First-principles data

Within DFT (r2SCAN), a Ga atom (bonded to 5 O and 1 H; to 5 O without the defect; 1.73 Å from the defect) at interstitial H (charge -1; as H on metal; nearest metals Zn at 1.7 Å, Ga at 1.7 Å, Zn at 2.8 Å, Ga at 3.1 Å and Ga at 3.1 Å) in amorphous oxide of Ga and Zn in the atomic ratio 5:1 (remark: not checked against measurements; a learned potential made the glass; usually not the lowest form at this charge; without the cell's charged background, about 0.2 eV higher per unit of positive charge; with the core hole its sign may differ) is found to have an initial-state Ga 1s core-level binding energy shift relative to the Ga average in the defect-free film of -0.38 eV and an initial-state ΔBE(Ga 1s) vs. the same atom without the defect of -0.42 eV.
Within ωB97X-D3(BJ), the gas-phase reaction MoCp2 + SiF(OH)(OSiH3)2 → MoH(OSiF(OSiH3)2)Cp2 (second reactant: a molecular model of a silanol beside a fluoride; surface modeled: silica) is found to have an entropy of the singlet transition state relative to the separated reactants at 298 K and 1 bar of -228.7 J/(mol K) and a ZPE contribution to ΔH‡ relative to the separated reactants on the singlet surface of 0.9 kJ/mol.
Within r²SCAN on HSE06 geometries, the Ta_{Zr}-Sr_{Zr} associate in monoclinic zirconium oxide (charge 0, spin 1/2, about C1 symmetry, nucleus: Zr with 7 O at 1.98 to 2.47 Å, 2.1 Å from the atom with the most spin) (remark: this charge is never the stable one; the isotropic part is numerically unsure by about 3 MHz; the isotropic part lacks core polarization; in a test radical the isotropic part was over 25% off the all-electron value) is found to have an isotropic component of the ⁹¹Zr hyperfine tensor of 12.2 MHz.
Within hybrid DFT (HSE06), Bi on La's site in hexagonal La2O3 in P-3m1 (charge +1, spin 1/2, about C3v symmetry, nucleus: O with 1 Bi at 2.14 Å and 3 La at 2.42 to 2.43 Å, 2.75 Å from the atom with the most spin) (remark: this charge is never the stable one) is found to have a ¹⁷O A-tensor eigenvalue of smallest magnitude of 3.86 MHz, a ¹⁷O A-tensor eigenvalue of intermediate magnitude of 6.19 MHz, an oxygen-17 hyperfine interaction tensor eigenvalue farthest from zero of 6.19 MHz and an A_iso^core(¹⁷O) of -0.25 MHz.